DFT results

| crystal | case | method | remark | result |
|---|---|---|---|---|
| amorphous InZnO_x (In/Zn = 1/2) | O atom (bonded to 1 In and 3 Zn at 1.95 to 2.13 Å), defect-free, quenched sample 6 | DFT (r2SCAN) | such values missed their lab check; a learned potential made the glass | C_Q(¹⁷O) -3.17 MHz; electric field gradient asymmetry parameter 0.89 |
| amorphous InZnO_x (In/Zn = 5/1) | O atom (bonded to 2 In and 1 Zn; 3.97 Å from the defect) at interstitial H (charge -1; as H on metal; nearest metals In at 1.8 Å, In at 1.9 Å, In at 2.1 Å, Zn at 3.1 Å and In at 3.4 Å) | DFT (r2SCAN) | such values missed their lab check; a learned potential made the glass; the structure isn't a minimum in HSE06; usually not the lowest form at this charge | C_Q(¹⁷O) 5.15 MHz; electric field gradient asymmetry parameter 0.57 |
| amorphous In-Ga-Zn oxide (In:Ga:Zn = 3:2:1) | O atom (bonded to 2 In and 1 Ga at 1.85 to 2.23 Å), defect-free, quenched sample 3 | HSE06 on r2SCAN geometries | such values missed their lab check; a learned potential made the glass | C_Q(¹⁷O) 5.15 MHz |
| amorphous In$_{2}$O$_{3}$ | O atom (bonded to 3 In; 3.62 Å from the defect) at interstitial H (charge +1; as a hydroxyl; nearest metals In at 2.5 Å, In at 2.6 Å, In at 2.6 Å, In at 3.0 Å and In at 3.4 Å) | DFT (r2SCAN) | such values missed their lab check; a learned potential made the glass | C_Q(¹⁷O) 4.86 MHz; electric field gradient asymmetry parameter 0.78 |